crystal  space group  case  theory  remark  result
Hf2AgNi3Al2  P-4m2  -  DFT-r2SCAN  -  D(E) averaged from about 0.2 eV below to about 0.2 eV above E_F 0.599 states/eV per atom
monoclinic Ga2AlN2Sb  Cm, #8  -  DFT-PBEsol  -  D(E) averaged from about 0.2 eV below to about 0.2 eV above E_F 0.214 states/eV per atom
trigonal ZnSbAs  P3m1, #156  at the lattice parameters of HgSbAs  rev-vdW-DF2  -  D(E) averaged from about 0.2 eV below to about 0.2 eV above E_F 0.351 states/eV per atom; Fermi velocity averaged over the Fermi surface 7.182 10⁵ m/s
Co2AgAl  P3m1  +2% uniaxial strain along [1-100]  r2SCAN+rVV10  -  D(E) averaged from about 0.2 eV below to about 0.2 eV above E_F 0.444 states/eV per atom; Fermi velocity averaged over the Fermi surface 4.189 10⁵ m/s; spin polarisation of the electronic states near the Fermi level -37.70 %; largest atomic spin magnetic moment 2.093 μ_B
orthorhombic Cu3S  Cmcm, #63  -  BEEF-vdW  doubtful: it relaxed to a cell whose proportions differ from the given one's by over 8%  D(E) averaged from about 0.2 eV below to about 0.2 eV above E_F 0.411 states/eV per atom
orthorhombic Pt5Ag3  Cmmm, #65  -  DFT-PBEsol  -  D(E) averaged from about 0.2 eV below to about 0.2 eV above E_F 0.849 states/eV per atom; Voigt–Reuss–Hill shear modulus 59.68 GPa; E_VRH 163.8 GPa; polycrystalline Poisson's ratio ν (Hill average) 0.372; longitudinal wave velocity of the polycrystalline aggregate 4.108 km s⁻¹; polycrystalline transverse sound velocity 1.852 km s⁻¹
VPt2  Cmcm  -  DFT-PBEsol  -  D(E) averaged from about 0.2 eV below to about 0.2 eV above E_F 0.935 states/eV per atom; direction-averaged ω_p 3.688 eV; bulk resistivity × MFP, directional mean 12.02 10⁻¹⁶ Ω m²
hexagonal TiVB4  P6/mmm, #191  -  OFR2  -  D(E) averaged from about 0.2 eV below to about 0.2 eV above E_F 0.321 states/eV per atom
cubic Nb3Ru  Fm-3m, #225  under 15 GPa  DFT-r2SCAN  -  D(E) averaged from about 0.2 eV below to about 0.2 eV above E_F 0.505 states/eV per atom; Fermi velocity averaged over the Fermi surface 5.923 10⁵ m/s
tetragonal SrAgGaN  P4/nmm, #129  -  HISS+SOC  -  D(E) averaged from about 0.2 eV below to about 0.2 eV above E_F 0.221 states/eV per atom
monoclinic Sr2ZnIn3  Cm, #8  at the lattice parameters of Sr2MgIn3  TPSS  -  D(E) averaged from about 0.2 eV below to about 0.2 eV above E_F 0.396 states/eV per atom
rhombohedral Ca2Pd3Ge  R-3m, #166  -  DFT (LDA)  -  D(E) averaged from about 0.2 eV below to about 0.2 eV above E_F 0.364 states/eV per atom
HfIr2Zn  P4/mmm  -  DFT-HSE06  -  D(E) averaged from about 0.2 eV below to about 0.2 eV above E_F 0.129 states/eV per atom
tetragonal Mo4PdSi5  P4/mmm, #123  at the lattice parameters of Ru4PdSi5  r2SCAN+SOC  doubtful  D(E) averaged from about 0.2 eV below to about 0.2 eV above E_F 0.852 states/eV per atom
Nb4Mn  I4/m  +3% biaxial strain in the (001) plane  DFT-r2SCAN  -  D(E) averaged from about 0.2 eV below to about 0.2 eV above E_F 0.844 states/eV per atom; energy difference ΔE with respect to the unstrained lattice 23.45 meV/atom; average in-plane stress (tensile positive) 7.260 GPa
tetragonal Ti4IrCu3  P4mm, #99  -  DFT-PBEsol  -  D(E) averaged from about 0.2 eV below to about 0.2 eV above E_F 0.704 states/eV per atom; Voigt–Reuss–Hill shear modulus 62.70 GPa; E_VRH 166.5 GPa; stiffness matrix element C11 268.4 GPa; stiffness matrix element C12 78.00 GPa; stiffness matrix element C13 138.8 GPa
trigonal NbMoSSe3  P3m1, #156  -  optPBE-vdW  -  D(E) averaged from about 0.2 eV below to about 0.2 eV above E_F 0.483 states/eV per atom
rhombohedral BaIr2Co  R3m, #160  -  DFT-HSE06  -  D(E) averaged from about 0.2 eV below to about 0.2 eV above E_F 0.351 states/eV per atom; spin polarisation of the electronic states near the Fermi level -10.37 %; largest atomic spin magnetic moment 2.022 μ_B
tetragonal MnRuAl  P4/nmm, #129  at the lattice parameters of MnFeAl  DFT-r2SCAN  -  D(E) averaged from about 0.2 eV below to about 0.2 eV above E_F 0.976 states/eV per atom
orthorhombic WZrO4  Imm2, #44  -  DFT-r2SCAN  -  D(E) averaged from about 0.2 eV below to about 0.2 eV above E_F 0.573 states/eV per atom
orthorhombic Ta4CoCuAl4  Amm2, #38  -  DFT (LDA)  -  D(E) averaged from about 0.2 eV below to about 0.2 eV above E_F 0.666 states/eV per atom; spin polarisation of the electronic states near the Fermi level 0.10 %; largest atomic spin magnetic moment 0.099 μ_B
cubic InGa2Sn  Fm-3m, #225  -  AM05  doubtful  D(E) averaged from about 0.2 eV below to about 0.2 eV above E_F 0.385 states/eV per atom
cubic NaIr2  Fd-3m, #227  -  DFT-r2SCAN  -  D(E) averaged from about 0.2 eV below to about 0.2 eV above E_F 1.493 states/eV per atom; direction-averaged ω_p 3.991 eV; bulk resistivity × MFP, directional mean 11.88 10⁻¹⁶ Ω m²
Zr2Al  I4/mcm  on the lattice of Zr2Si  mBEEF  -  D(E) averaged from about 0.2 eV below to about 0.2 eV above E_F 0.950 states/eV per atom